Calculated properties

* TiMo3Te8 (space group Pm), isolated sheet, 1-layer: r2SCAN+rVV10 density of states N(E) averaged over approximately EF ± 0.2 eV 0.397 states/eV per atom
* Pb3Si2C (space group I-4m2), (100) facet, 6.2 Å thick film: r2SCAN+rVV10 density of states N(E) averaged over approximately EF ± 0.2 eV 0.270 states/eV per atom